* NaPbIrH6 (F-43m): DFT-PBEsol bulk modulus 44 GPa
* TaRuPtCu (Pmmm): MACE-MPA-0 (machine-learned potential) bulk modulus 264 GPa
* RbCdAsBr3Cl3 (P1): DFT-PBEsol bulk modulus 14 GPa
* VHf3P4 (P3m1): DFT-PBEsol bulk modulus 154 GPa
* CsBaCO3F (P-6m2): DFT-PBEsol bulk modulus 42 GPa
* GaIn4P5 (I-4): DFT-PBEsol bulk modulus 70 GPa
* TiScO (P4/nmm): DFT-PBEsol bulk modulus 158 GPa
* Zn2PtRhTi2 (P-6m2): DFT-HSE06 bulk modulus 171 GPa
* Cu3In3SeS5 (P31m): PET-OMat-S (machine-learned potential) bulk modulus 59 GPa
* SnCs2ClBr5 (I4mm): PET-OMAD-S+D3(BJ) (machine-learned potential) bulk modulus 17 GPa
* Pd3AgTa2 (Pm): DFT-r2SCAN bulk modulus 205 GPa
* CuLi3 (Fm-3m): DFT-PBEsol bulk modulus 29 GPa
* IrKRb2Br6 (Fm-3m): rev-vdW-DF2 bulk modulus 19 GPa
* Ga3Y2N5 (Imm2): DFT-PBEsol bulk modulus 145 GPa
* Sn7In (I-42m): DFT (LDA) bulk modulus 56 GPa
* ScNa2PS4 (P2/m): DFT-PBEsol bulk modulus 57 GPa